CaMnSb2 (P4/nmm), (101) surface, 4.0 Å film
functional: HSE06
remark: not the ground state; doubtful: it includes the strain energy of another functional's geometry
E_surf: 0.51 J m-2

Al5InN5As (Cm)
functional: PBEsol
average volume per atom: 12.7 A^3/atom

ZrRhZnIn (F-43m)
functional: r2SCAN
DOS within ~0.4 eV of E_F: 0.399 states/eV per atom

Co2FeAl (Fm-3m), point defect Cd_Al, 1 out of 8
functional: HSE06
remark: doubtful: it includes the strain energy of another functional's geometry
substitution energy: 2.60 eV